With RPBE, we obtain for Ni at the coincidence interface of Ir(111) with β-Si3N4(0001) (one solute atom per 1.60 nm², matched at 25:3 surface cells, rotated by 30°, Si3N4 strained by 3.2% and 3.2%) (remark: the same calculation in r2SCAN missed its lab check; an idealized interface, with no sites tried inside the Si3N4; the fracture surfaces are metastable) a Rice-Wang change in the work of separation per solute atom (negative if embrittling) (solute on the Ir fracture surface) of 0.26 eV.

Calculations on the recoil ejection of Cu from the surface of initially bare Cu(111), then modified (added O: 1.5 per nm²) (kick along the outward normal to the Cu atom, which has 9 Cu-Cu and 1 Cu-O bonds to the surface and lies 1.09 Å below the highest atom, 0.66 nm² cell at 0 K) with RPBE on r2SCAN geometries (remark: the same calculation in r2SCAN missed its lab check on differences between elements' cohesive energies) yield a frozen-atom removal energy (to take neutral Cu far away with every atom frozen) of 3.86 eV.

With CCSD(T)//ωB97X-D3(BJ), we obtain for the protonolysis reaction Rh(CH$_{2}$CHCH$_{2}$)(CO)$_{2}$(g) + CH$_{3}$CH$_{2}$OH(g) → Rh(CH$_{3}$CH$_{2}$O)(CO)$_{2}$(g) + CH$_{3}$CHCH$_{2}$(g) (remark: the same calculation in ωB97M-V missed its lab check on transition metals' reaction enthalpies) a reaction enthalpy at 298 K of 81.4 kJ/mol.

With LAK with a full core hole on r2SCAN geometries, we obtain for an O atom (neighbours Ga at 1.84 Å (which has 4 O), Ga at 1.86 Å (4 O), In at 2.13 Å (5 O); 2.41 Å from the defect) at an O vacancy (charge +2; the missing O was bonded to 2 In and 1 Ga; nearest metals Ga at 2.1 Å, In at 2.2 Å, In at 2.3 Å, In at 3.1 Å and Zn at 3.4 Å) in non-crystalline In–Ga–Zn oxide with [In]:[Ga]:[Zn] = 3:1:1 (1 eV line broadening, absolute energy scale set by the measured peak of ZnO) (remark: not checked against measurements; a learned potential made the glass) a peak cross-section of the O K-edge absorption (1st of 2 peaks) of 1.08 Mb and a peak cross-section of the O K-edge absorption (2nd of 2 peaks) of 0.72 Mb.

Calculations on a surface Al atom (bonded to 6 Al, and to F of the adsorbate; 0.4 Å above the adsorbate-free surface's top heavy atom; one of 2 alike) beside reacted MoF6 (split into F4Mo (on Al) and 2 × F (on Al)) on bare Al(111) (coverage 0.91 per nm²) with PBEsol ΔSCF on r2SCAN+rVV10 geometries (remark: its lab check passed, but had no case like this; other products may be lower) yield a core-level Al 2p3/2 binding energy (from the Fermi level, calibrated to one measured line) of 73.27 eV and a core-level Al 2p3/2 binding-energy shift (relative to the substrate's own line) of 0.62 eV.

With PBEsol on r2SCAN geometries, we obtain for Cd migration by the vacancy mechanism in W2C (P-31m) (on W's site, paired with a vacancy of W) (remark: the same calculation in r2SCAN missed its lab check) an activation energy of diffusion at a fixed vacancy concentration of 3.04 eV.

Calculations on GaN (wurtzite), Be content 8.33% and Sn content 8.33% of cation sites (cell relaxed to zero stress, single Ga$_{40}$Be$_{4}$Sn$_{4}$N$_{48}$ SQS, lowest-energy polarization inversion path found with no imposed uniformity, 48 f.u.) with r²SCAN (remark: not checked against measurements) yield a switching barrier of 106.8 meV per formula unit.

Calculations on a F–In defect pair (F$_{i}$–In$_{Ga}$) in wurtzite GaN (charge 0, spin 1/2, about C1 symmetry, nucleus: Ga with 4 N at 1.91 to 1.94 Å, 1.91 Å from the atom with the most spin) with HSE (remark: this charge is never the stable one; the isotropic part lacks core polarization) yield a principal ⁶⁹Ga hyperfine value (smallest in size) of -89.2 MHz, a principal ⁶⁹Ga hyperfine value (middle in size) of -99.2 MHz and a principal ⁶⁹Ga hyperfine value (largest in size) of -104 MHz.

With r2SCAN+rVV10, we obtain for polar o-ZrO$_{2}$ with 12.5% of the cations replaced by Ga and 3.12% of the O sites left vacant as compensation (film orientation (001), biaxial strain 0%, one Zr$_{28}$Ga$_{4}$O$_{62}$ SQS, switching path: uniform, via tetragonal) (remark: not checked against measurements; the polar phase is strongly distorted; the tetragonal structure is distorted; the reversed state isn't stable) a barrier to reach the tetragonal phase of 1.1 meV per formula unit.

With LAK on r2SCAN geometries, we obtain for an O atom (bonded to 1 In and 2 Zn; to 2 In and 2 Zn without the defect; 2.76 Å from the defect) at interstitial H (charge +1; as a hydroxyl; nearest metals Zn at 2.4 Å, In at 2.5 Å, Zn at 2.5 Å, In at 2.6 Å and Zn at 2.7 Å) in non-crystalline In–Ga–Zn oxide with [In]:[Ga]:[Zn] = 1:1:4 (remark: such values missed their lab check; a learned potential made the glass; includes a lasting rearrangement of the glass) a quadrupole coupling C_Q of ¹⁷O of 2.40 MHz.

Calculations on an O vacancy near the interface of SiO$_{2}$ on a Si$_{0.75}$Ge$_{0.25}$(110) layer strained to the Si lattice (molecular O$_{2}$ reference state, Fermi level at E$_{v}$ of Si$_{0.75}$Ge$_{0.25}$, site bonded to 2 Si lying 4.3 Å into amorphous SiO$_{2}$ from interface 1) with HSE (remark: one site in one model; not checked against measurements) yield a formation energy (charge +2) of 8.64 eV, a formation energy (charge +1) of 8.10 eV and a formation energy (charge 0) of 5.43 eV.

Calculations on Sc on Ga's site in zinc-blende GaSb (F-43m) with r2SCAN+rVV10 yield a distance from the Sc atom to its nearest neighbour, Sb (charge 0) of 2.77 Å and a displacement of the Sc atom from the lattice site (charge 0) of 0.21 Å.